Simulation summary

transition-state theory on optB88-vdW//r²SCAN+rVV10 run on β-Si₃N₄(0001) surface with OH and NH densities of 6.0 and 6.0 nm⁻², respectively, reaction O-H* + Ru(PhEt)(Et-chd) → O-Ru(Et-chd)(PhEt·H)* (Ru(PhEt)(Et-chd) = (1-ethyl-1,4-cyclohexadiene)(ethylbenzene)ruthenium), A = 1.50 nm², P = 10 Pa (remark: r2SCAN+rVV10 missed its lab check on sticking probabilities; a lower path may exist; the product can fall back, so it assumes a further step that takes 1 s; the slab has a lower form; with estimated vibrations) finished: log10 of the site-normalised net rate (s⁻¹) at 150 °C, parallel reactions not considered = -12.8, log10 of the site-normalised net rate (s⁻¹) at 250 °C, parallel reactions not considered = -13.5, log10 of the site-normalised net rate (s⁻¹) at 350 °C, parallel reactions not considered = -13.9, log10 of the site-normalised net rate (s⁻¹) at 450 °C, parallel reactions not considered = -14.2
rev-vdW-DF2 run on hydroxylated m-HfO₂(1̄11) (2.3 terminal OH and 2.3 μ-OH per nm²), band of the O-C stretch of CH3 bonded to O (mixed with the rock of CH3 bonded to O; the higher in wavenumber of 2 such; one mode per cell) at the reacting site after the step O-H* + Hf(OMe)4 → O-Hf(OMe)3* + MeOH, A_cell = 1.3 nm² (remark: such values missed their lab check in r2SCAN+rVV10; the product may have lower forms) finished: ν̃_harm = 1171 cm^-1
rev-vdW-DF2 on r²SCAN+rVV10 geometries run on non-crystalline SiOCN with 11 atom % H (represented by Si₄₀O₄₀N₁₈C₁₀H₁₄), reaction Si-O + H2O → Si-OH + H-O of one molecule with one Si-O bond, at one Si–O–Si linkage of 134°, 1.65 Å breaking bond selected for a low-energy saddle point, target Si bonded to 2 O and 2 N, leaving O to 2 Si (remark: the same calculation in r2SCAN+rVV10 missed its lab check on reaction energies; the glass is a bond-switching model) finished: E(product) − E(empty glass) − E(free molecule) = -0.71 eV
r²SCAN+rVV10 run on wurtzite-phase ZnO(0001) hydroxylated to a coverage of 5.6 bridge-bonded OH per nm², reaction O-H* + Hf(NMe2)4 → O-Hf(NMe2)3* + HNMe2 (Hf(NMe2)4 = tetrakis(dimethylamido)hafnium), slab cell with a surface area of 1.08 nm² (remark: this method missed its lab check on barriers; crowded by its periodic images; includes a rearrangement of the surface; the polar slab has an unscreened field) finished: reaction barrier from the adsorbed state = 0.52 eV
LAK on r²SCAN geometries run on R3m InGaZnO₄ with Si substituted for 6.25% of the Zn atoms (7.7×10²⁰ cm⁻³), Ga/Zn layer-ordered crystal, periodic neutral dopants on Cs sites, pristine r2SCAN cell, no SOC (remark: the same calculation in HSE06 missed its lab check) finished: calculated Eg(doped) − Eg(undoped), taken between host-like band edges = -0.003 eV
HSE06 + Boltzmann transport with a constant mean free path run on Au₂Nb₃ [I4/mmm], structure optimized with r2SCAN (remark: not checked against measurements) finished: relative resistivity change in a transverse magnetic field (orbital effect, averaged over three axes, B times mean free path of 100 T nm) = 2.0 %, relative resistivity change in a transverse magnetic field (orbital effect, averaged over three axes, B times mean free path of 1000 T nm) = 47 %, three-axis-averaged longitudinal orbital magnetoresistance at Bλ = 100 T·nm = 1.0 %, three-axis-averaged longitudinal orbital magnetoresistance at Bλ = 1000 T·nm = 25 %
rev-vdW-DF2 run on solid Al2(NMe2)4(Me)2, ordered model of a disordered molecular solid, space group P21/c, 4 formula units in the primitive cell, assumed isostructural with the gallium analog finished: crystal density = 1.087 g cm⁻³, unit cell dimension along the unique axis = 15.118 Å
r²SCAN+rVV10 run on supported Ir_5 cluster on a single layer of MoS₂, energetically best arrangement flat on the substrate (remark: the flat form isn't level) finished: minimum Ir-Ir interatomic distance in the cluster = 2.49 Å, shortest adsorbate–S(surface) distance = 2.17 Å, Q_Bader of the cluster = 0.34 e, cluster net spin magnetic moment from Hirshfeld analysis = 2.6 μ_B, energy to detach the cluster from the support with its shape held frozen (positive if bound) = 6.66 eV
RPBE on rescaled rev-vdW-DF2 geometries run on substitutional Ga impurity at a lattice site 1.9 Å beneath the (100) surface of Pd (remark: the same calculation in rev-vdW-DF2 missed its lab check on pure metals) finished: formation energy of substitutional Ga at the Pd site relative to GaH₃(g) − 3/2 H₂(g) and Pd(s) = -3.29 eV, segregation energy relative to the equivalent site 3.9 Å below the surface (negative if this site is favored) = -0.06 eV
r2SCAN run on a-Ga-Zn-O (Ga:Zn = 1:2) containing an H_i defect, q = +1, O–H group with O–Zn = 1.99, 2.01, 2.03 Å and H···O = 1.84 Å to the next O (remark: a learned potential made the glass; this method's wavenumbers just missed their lab check) finished: harmonic vibrational frequency of the O-H stretch = 3329 cm^-1, O-H bond length = 0.985 Å, q_Bader(H) = 0.60 e
HSE06 on r²SCAN geometries run on R3m InGaZnO₄ with 11.1% of the Zn atoms replaced by Ge (1.4×10²¹ cm⁻³), gallium and zinc occupying different crystal layers, neutral dopant superlattice, r2SCAN cell parameters of the undoped host, SOC excluded (remark: not checked against measurements) finished: Fermi energy measured from the bottom of the conduction band in the dopant-free host with as many added electrons and a uniform neutralizing background = 2.001 eV
RPBE ΔSCF on r²SCAN+rVV10 geometries run on clean Ru(0001), surface Ru atom (bonded to 2 H and 9 Ru; level with the adsorbate-free surface's top heavy atom; one of 2 alike) beside reacted trisilylamine (split into H6NSi3 (on Ru) and 3 × H (on Ru)), at a coverage of 0.99/nm² (remark: its lab check passed, but had no case like this; other products may be lower) finished: Ru 3d5/2 XPS peak position on a Fermi-referenced binding-energy scale calibrated with one measured line = 279.73 eV, ΔBE(Ru 3d5/2) vs. the substrate peak = -0.26 eV
r2SCAN run on GeLuPd₂ [Pnma], crystal structure from r²SCAN, lattice constants ordered c < b < a finished: Sharvin conductance per unit area through the (001) plane = 0.196 ×10¹⁵ S/m², Sharvin conductance per unit area through the (100) plane = 0.196 ×10¹⁵ S/m², Sharvin conductance per unit area through the (010) plane = 0.309 ×10¹⁵ S/m², Sharvin conductance per unit area through the (110) plane = 0.248 ×10¹⁵ S/m², Sharvin conductance per unit area through the (101) plane = 0.201 ×10¹⁵ S/m², Sharvin conductance per unit area through the (011) plane = 0.235 ×10¹⁵ S/m²
ωB97X-D3(BJ) run on gaseous W(O)Me2⁻, doublet, anion of: dimethyloxotungsten finished: tungsten–oxygen distance = 1.708 Å, center–ligand internuclear distance R(W–C) = 2.165 Å, angle C-W-C = 124 degrees, C-W-O bond angle = 118 degrees
HSE06 on r²SCAN geometries run on In₂O₃ in the amorphous phase, O atom (bonded to 3 In; 2.93 Å from the defect) at interstitial H (charge +1; as a hydroxyl; nearest metals In at 2.5 Å, In at 2.5 Å, In at 2.7 Å, In at 2.8 Å and In at 2.9 Å) (remark: such values missed their lab check; a learned potential made the glass) finished: ¹⁷O NMR quadrupolar coupling parameter C_Q = 5.27 MHz
HSE06 run on anatase titanium dioxide, missing O atom adjacent to a missing Ti atom, charge -1, spin 1/2, about Cs symmetry, nucleus: Ti with 6 O at 1.80 to 2.18 Å, 1.98 Å from the atom with the most spin, mean of 2 alike (remark: this charge is never the stable one) finished: A_iso(⁴⁷Ti) = 4.49 MHz, A_dip(⁴⁷Ti) (A∥ = A_iso + 2A_dip) = -0.16 MHz, quadrupole coupling constant eQV_zz/h for titanium-47 = -15.2 MHz, ηQ = 0.86, net unpaired spin inside the atomic Voronoi polyhedron = -0.026 electrons, PAW-sphere s spin population of the atom = -0.002 electrons